Calculated properties

formula; system; theory; remark; reaction energy to the adsorbed products, relative to the separated reactants [eV]
OH-terminated amorphous SiO2 (4.1 OH nm⁻²); "reaction O-H* + Ru(PhEt)(Et-chd) → O-Ru(PhEt)(Et-chd·H)* (Ru(PhEt)(Et-chd) = (1-ethyl-1,4-cyclohexadiene)(ethylbenzene)ruthenium) at a full inhibitor layer of acetic acid (bound by AcOH + OH* → C2H3O2* + H2O; 3.4 per nm²), less one molecule per cell,, 1.45 nm² surface unit cell"; r2SCAN+rVV10; "not checked against measurements; a spectator ligand has slipped on or left its metal; one patch of a glass that a learned potential made; the slab has a lower form"; 0.12